Calculated properties

Na4AuBr3 in Cmmm
functional: PET-OMAD-S (machine-learned potential)
min. optical phonon freq. at Γ (imag. as negative): 33.54 cm-1